First-principles data

Formula; System; Method; Remark; Surface-modification-induced change in vacuum level relative to the electrostatic potential at the slab center [eV]
AlN(10-10), with one NH2 on each top Al and one H on each top N, after replacing 6.5 NH2 per nm² by Cl; 0.93 nm² cell; HSE06//r2SCAN+rVV10; -; 2.49
hydroxylated m-HfO2 (-111) surface, terminal OH density 2.3 nm⁻² and bridging OH density 2.3 nm⁻², following replacement of 3.1 OH nm⁻² by Cl; 1.31 nm² cell; HSE06//r2SCAN+rVV10; -; 0.56
hydroxylated MgO(111) surface (13.1 bridging OH per nm²) after substitution of 3.3 OH per nm² with Cl; 0.92 nm² cell; HSE06//r2SCAN+rVV10; -; 2.33
4H-SiC(0001), with one H on each top Si atom, after adsorbing 2.0 H per nm²; 0.98 nm² cell; rev-vdW-DF2//r2SCAN+rVV10; "a rebuilt layer, which a real surface needn't reach; on the hexagonally stacked one of this polytype's two terraces; r2SCAN+rVV10 missed its lab check on level shifts"; -0.07
Si(110), with one H on each top Si atom, after replacing 4.8 H per nm² by F; 1.25 nm² cell; HSE06//r2SCAN+rVV10; r2SCAN+rVV10 missed its lab check on level shifts; 0.90
initially bare wurtzite ZnO(10-10) after O → 2 Br substitution of 6.0 O per nm²; 1.34 nm² cell; HSE06//r2SCAN+rVV10; -; 1.44
(010) surface of β-Ga2O3, hydroxylated with 5.8 terminal and 5.8 bridging OH groups per nm², following replacement of 11.6 of these groups per nm² with bromine atoms; 1.37 nm² cell; HSE06//r2SCAN+rVV10; a rebuilt layer, which a real surface needn't reach; 1.52
initially bare bixbyite In2O3(111), after adsorbing 6.8 HBr per nm²; 1.78 nm² cell; r2SCAN+rVV10; a rebuilt layer, which a real surface needn't reach; 1.53
rutile SnO2(110) fluorinated to 4.7 terminal and 4.7 bridging F/nm² and then modified by replacing 4.7 O/nm² at 2 F per O removed; 1.29 nm² cell; rev-vdW-DF2//r2SCAN+rVV10; "a rebuilt layer, which a real surface needn't reach; sensitive to the slab's thickness"; 0.66
restructured amorphous Si3N4 surface bearing NH2 and NH following exchange of 0.9 NH2 per nm² for fluorine; 1.16 nm² cell; HSE06//r2SCAN+rVV10; one patch of a glass that a learned potential made; 0.08
initially bare GaN(10-10), after replacing 3.0 N per nm² by 3 Cl each; 0.99 nm² cell; HSE06//r2SCAN+rVV10; a rebuilt layer, which a real surface needn't reach; 1.17
initially bare α-Al2O3(0001), after replacing 2.9 O per nm² by 2 Cl each; 1.37 nm² cell; rev-vdW-DF2//r2SCAN+rVV10; -; 2.49